Crystal  Symmetry  Case  Theory  Result
Zr₂Ir₃In₂  R-3m, no. 166  neutral vacancy on the zirconium sublattice (VZr), simulation box of 28 atoms  HSE  density of states within about 0.4 eV of the Fermi energy 0.342 states/eV per atom
Co₄NiCu  R3, no. 146  neutral vacancy on the copper sublattice (VCu), simulation box of 24 atoms  r²SCAN  density of states within about 0.4 eV of the Fermi energy 0.833 states/eV per atom; spin polarisation near the Fermi level -70.51 %; net spin magnetisation per cell 32.57 μB; maximum local spin moment 1.992 μB
YIrSi  Pnma  -  TASK  density of states within about 0.4 eV of the Fermi energy 0.323 states/eV per atom
MnPtCu₂  I4/mmm, no. 139  -  DFT-LDA  density of states within about 0.4 eV of the Fermi energy 0.462 states/eV per atom; spin polarisation near the Fermi level -12.93 %; maximum local spin moment 3.525 μB